Computed values

At the r²SCAN level, substitutional Ti on the Ir site at the Σ3 (112)[1-10] symmetric tilt grain boundary of CsCl-type IrAl (one solute atom per 0.88 nm²) (remark: not checked against measurements) shows an energy of the solute at its most stable segregation site minus that on a substitutional site in bulk IrAl of -0.50 eV.